DFT results

At the HSEsol level, CdCu2GeS2Se2 (space group Fmm2, no. 42) (remark: doubtful: it includes the strain energy of another functional's geometry) shows a mixing enthalpy with respect to I-42m Cu2CdGeSe4 and I-42m Cu2CdGeS4 of 7.417 meV atom⁻¹.